compound & symmetry & system & functional & result \\
\hline
monoclinic HfO2 & P21/c & interstitial Rh, charge +1 & r²SCAN & net Bader charge of one oxygen atom located 3.4 Å from the centre of the defect -1.36 e; average Bader charge of 2 O atoms 4.2 Å from the defect center -1.34 e \\
HfZrO4 & Pc & C on O's site next to Si on Hf's site, polar orthorhombic phase, Hf and Zr in alternate (001) planes, charge -2, on the O site with 2 Hf at 2.13 to 2.25 Å and 2 Zr at 2.13 to 2.26 Å & r²SCAN & net Bader charge of one oxygen atom located 3.6 Å from the centre of the defect -1.32 e; net Bader charge of one oxygen atom located 3.9 Å from the centre of the defect -1.33 e; net Bader charge of one hafnium atom located 4.0 Å from the centre of the defect 2.65 e; net Bader charge of one zirconium atom located 4.1 Å from the centre of the defect 2.66 e \\